Computed values

Q: What does LDA on r²SCAN+rVV10 geometries give for a substrate-free Hf0.5Zr0.5O2 film 6 cation layers thick, cut parallel to the (-111) plane of the monoclinic P21/c crystal (Hf and Zr in alternate planes, bare, doped with 2 Gd for Hf and 1 O vacancy per 44 Å² cell, dopants in the outermost cation layer) (remark: the same calculation in r2SCAN+rVV10 missed its lab check)?
A: The segregation energy from the film's middle (negative if favorable) is -1.110 eV per Gd.

Task: estimate the r²SCAN+rVV10 result for a substrate-free HfO2 film 6 cation layers thick, cut parallel to the (001) plane of the monoclinic P21/c crystal (2×1 cell, bare, doped with 2 Gd for Hf and 1 O vacancy per 53 Å² cell, dopants in the outermost cation layer) (remark: this method missed its lab check; includes a lasting rearrangement of the host; the doped film is only metastable with the dopants in the middle).
Answer: segregation energy from the film's middle (negative if favorable) -1.208 eV per Gd

Task: estimate the one-shot HSE06 on r²SCAN+rVV10 orbitals and geometries result for an unsupported (101) nanosheet comprising 6 cationic layers of t-ZrO2 (P42/nmc) (indices referred to a 3.6 × 3.6 × 5.2 Å cell, clean surfaces, 2 Gd substituting for Zr and 1 O vacancy per 45 Å² surface cell, dopants in the second cation layer from the surface) (remark: the same calculation in r2SCAN+rVV10 missed its lab check; the doped film is only metastable with the dopants in the middle).
Answer: segregation energy from the film's middle (negative if favorable) -0.432 eV per Gd